compound	method	remark	result
amorphous Al40.5La36Si16.5Ti7 oxide	a learned potential	-	density 4.281 g/cc; atomic density 71.19 atoms/nm³; mean coordination number (CN) of cations 5.322
non-crystalline Al0.45Si0.25Y0.25B0.05OxNy (N/(N+O) = 0.15)	r²SCAN with HSE06's shift	a learned potential made the glass	calculated optical band gap (Tauc) 5.42 eV; refractive index at a wavelength of 633 nm 1.786
non-crystalline Zn0.7W0.2In0.1O1.45	r²SCAN+rVV10	a learned potential made the glass	density 6.075 g/cc; Young's modulus E 70.0 GPa; cation coordination number (mean) 4.58; mean nearest-neighbour bond distance 1.979 Å; energy of formation ΔEf -1.80 eV/atom
non-crystalline La0.59Ta0.31Zr0.05Te0.05O1.86	r²SCAN+rVV10	a learned potential made the glass	density 6.824 g/cc; Young's modulus E 87.1 GPa; cation coordination number (mean) 6.59; mean nearest-neighbour bond distance 2.321 Å; energy of formation ΔEf -3.43 eV/atom